DFT results

crystal	symmetry	system	functional	surface energy [J/m2]
Au5CuSn6	P-31m, no. 162	(10-10) face, thickness t = 12.9 Å	r2SCAN meta-GGA	0.7